DFT results

V4SiSe8 in F-43m | r2SCAN | formation enthalpy -0.82 eV per atom